DFT results

We ran optB88-vdW//rev-vdW-DF2 on the reaction cyclo[C(CH2CH3)CH(O)CHCHCHCH]* → PhEt* + O* on Ru(10-11) (PhEt: ethylbenzene) (remark: the same calculation in rev-vdW-DF2 missed its lab check) and found that its energy barrier for the surface reaction from the adsorbed initial state is 0.38 eV. When the H-transfer step from adsorbed SiH<sub>2</sub>F<sub>2</sub> to the Mo(111) surface, SiH<sub>2</sub>F<sub>2</sub>* → SiHF<sub>2</sub>* + H* is calculated with RPBE//rev-vdW-DF2 (remark: it probably has a faster way to split), the energy barrier for the surface reaction from the adsorbed initial state is 0.08 eV and the transition-state level on the energy profile, with the gas-phase reactant as zero is -0.77 eV. We ran RPBE//rev-vdW-DF2 on the dissociation step COH(ad) → OH(ad) + C(ad) on C49-TiSi<sub>2</sub>(021) with silicon termination (unit cell with a < c < b) and found that its energy barrier for the surface reaction from the adsorbed initial state is 0.33 eV. We ran r2SCAN+rVV10//rev-vdW-DF2 on SiHOC(CH<sub>3</sub>)(CHC(CH<sub>3</sub>)(O))* → SiOC(CH<sub>3</sub>)(CHC(CH<sub>3</sub>)(O))* + H* on Ir(111) (remark: the same calculation in rev-vdW-DF2 missed its lab check) and found that its energy barrier for the surface reaction from the adsorbed initial state is 0.32 eV.